Calculated properties

Formula  Space group  System  Method  Result
marcasite-type ruthenium diantimonide  No. 58  Pb atom occupying a Sb lattice site (Pb_Sb), 1 in every 16 substituted  PET-MAD-S 1.6+D3(BJ) (machine-learned potential)  ΔE_sub 0.86 eV
trigonal Sn2GeSe6  No. 162  -  r²SCAN  CBM effective mass 0.28 m_0